DFT results

## triclinic ordered In0.1Al0.9Sb [P1], neutral V_Al defect (site 9 of 9), 40-atom cell, from the pure elements
LDA results
remark: doubtful: it includes the strain energy of another functional's geometry
defect formation enthalpy ΔHf: 2.66 eV

## rhombohedral Pt3SnSr2 [R-3m], neutral V_Sr defect, 24-atom cell, from the pure elements
MS0 results
remark: doubtful: it includes the strain energy of another functional's geometry
defect formation enthalpy ΔHf: 1.69 eV

## MgIr4NiGa2 [P4/mmm], neutral Ir-on-Ni antisite, 32-atom cell, from the pure elements
PBEsol results
defect formation enthalpy ΔHf: 1.13 eV

## orthorhombic Br4CdNa2 [Cmmm], neutral Cd_Na defect, 28-atom cell, from the pure elements
HSE06 results
remark: doubtful: it includes the strain energy of another functional's geometry
defect formation enthalpy ΔHf: 3.40 eV

## hexagonal Co3Ni [P6_3/mmc], neutral H_i defect, 24-atom cell, Co-rich
HSE06 results
remark: doubtful: it includes the strain energy of another functional's geometry
defect formation enthalpy ΔHf: -1.04 eV

## orthorhombic CuSr [Pnma], neutral V_Sr defect (site 2 of 2), 32-atom cell, Sr-rich
HSE06 results
remark: doubtful: it includes the strain energy of another functional's geometry
defect formation enthalpy ΔHf: 1.62 eV

## Cs3KCl4 [Cmmm], neutral Cs vacancy (site 1 of 2), 32-atom cell, from the pure elements
PET-OMat-S (machine-learned potential) results
defect formation enthalpy ΔHf: 2.93 eV

## tetragonal Ag3Al [P4/mmm], neutral V_Ag defect (site 3 of 4), 32-atom cell, Al-rich
PBEsol results
defect formation enthalpy ΔHf: 0.70 eV

## rhombohedral O3ScY [R3], neutral V_O defect (site 1 of 2), 30-atom cell, from the pure elements
HSE06 results
defect formation enthalpy ΔHf: 6.75 eV

## Mg2Ni3Si Laves phase, neutral Mg_Ni defect, 24-atom cell, from the pure elements
PET-OMat-S (machine-learned potential) results
defect formation enthalpy ΔHf: 1.50 eV

## cubic Co7Mn [Fm-3m], neutral V_Co defect (next to 12 Co), 32-atom cell, Co-rich
PBEsol results
defect formation enthalpy ΔHf: 2.09 eV

## In5Al2As7 [P1], neutral In-on-As antisite (site 6 of 7), 28-atom cell, from the pure elements
PBEsol results
defect formation enthalpy ΔHf: 2.26 eV

## tetragonal FeIr6Pt [P4/mmm], neutral V_Fe defect, 32-atom cell, from the pure elements
r2SCAN results
defect formation enthalpy ΔHf: 2.59 eV

## tetragonal Ir3Pt [P4/mmm], neutral V_Pt defect, 48-atom cell, Ir-rich
TM results
remark: doubtful: it includes the strain energy of another functional's geometry
defect formation enthalpy ΔHf: 2.07 eV

## rhombohedral C2HfTa [R-3m], neutral V_Hf defect, 28-atom cell, from the pure elements
rev-vdW-DF2 results
remark: doubtful: it includes the strain energy of another functional's geometry
defect formation enthalpy ΔHf: 6.64 eV

## trigonal N4Y3Zr2 [P-3m1], neutral V_N defect (site 1 of 2), 36-atom cell, from the pure elements
PBEsol results
defect formation enthalpy ΔHf: 4.13 eV

## monoclinic Cl2I2Zr [P2/c], neutral V_I defect, 30-atom cell, from the pure elements
rVV10 results
defect formation enthalpy ΔHf: 2.55 eV

## orthorhombic AgCKO3 [Pcca], neutral O_i defect, 24-atom cell, from the pure elements
WC results
remark: doubtful: it includes the strain energy of another functional's geometry
defect formation enthalpy ΔHf: 1.60 eV

## orthorhombic In6Ti5 [Immm], neutral V_Ti defect (site 2 of 3), 33-atom cell, Ti-rich
r2SCAN+D3(BJ)-ATM results
defect formation enthalpy ΔHf: -0.57 eV

## Hf3TiS4Se4 [P-3m1], neutral O interstitial, 36-atom cell, from the pure elements
PBEsol results
remark: doubtful: it includes the strain energy of another functional's geometry
defect formation enthalpy ΔHf: -1.84 eV

## tetragonal Pd12VY3 [P4/mmm], neutral B_i defect, 32-atom cell, from the pure elements
r2SCAN+D3(BJ) results
remark: doubtful: it includes the strain energy of another functional's geometry
defect formation enthalpy ΔHf: -1.55 eV

## tetragonal InNb3 [P4/mmm], neutral V_Nb defect (14-fold site), 32-atom cell, Nb-rich
PET-MAD-S 1.6 (machine-learned potential) results
defect formation enthalpy ΔHf: 2.88 eV

## tetragonal AsB4PSb2 [I-42m], neutral Sb_As defect, 32-atom cell, from the pure elements
MS0 results
remark: doubtful: it includes the strain energy of another functional's geometry
defect formation enthalpy ΔHf: 0.78 eV

## tetragonal ordered K0.5Na0.5MgP [P4mm], neutral K_Na defect, 24-atom cell, from the pure elements
r2SCAN results
defect formation enthalpy ΔHf: -0.19 eV

## trigonal C4Nb2SiTi [P3m1], neutral V_Nb defect (site 1 of 2), 32-atom cell, from the pure elements
MACE-MPA-0 (machine-learned potential) results
defect formation enthalpy ΔHf: 4.60 eV

## hexagonal As3Rh6SbSr [P-6m2], neutral V_Rh defect (4-fold site), 33-atom cell, from the pure elements
r2SCAN results
defect formation enthalpy ΔHf: 0.64 eV

## Ga5AlSn [P4/mmm], neutral C interstitial, 28-atom cell, from the pure elements
vdW-DF2 results
remark: doubtful: it includes the strain energy of another functional's geometry
defect formation enthalpy ΔHf: 4.45 eV

## trigonal ordered Sc0.25In0.25Al0.5N [P3m1], neutral Li_i defect, 32-atom cell, from the pure elements
PBEsol results
defect formation enthalpy ΔHf: 1.18 eV

## cubic GaNb6Pd [Pm-3], neutral Nb_Ga defect, 32-atom cell, from the pure elements
PBEsol results
defect formation enthalpy ΔHf: 0.59 eV

## trigonal ordered Cd0.5Zn0.5S0.625Te0.375 [P3m1], neutral V_Te defect (next to 1 Cd and 3 Zn), 48-atom cell, from the pure elements
PET-OMAD-S+D3(BJ) (machine-learned potential) results
defect formation enthalpy ΔHf: 2.42 eV

## cubic V2W [Fd-3m], neutral Vac_W defect, 24-atom cell, W-rich
PBEsol results
defect formation enthalpy ΔHf: 5.82 eV

## orthorhombic RuSiTa [Pnma], neutral V_Si defect, 24-atom cell, from the pure elements
optPBE-vdW results
remark: doubtful: it includes the strain energy of another functional's geometry
defect formation enthalpy ΔHf: 3.07 eV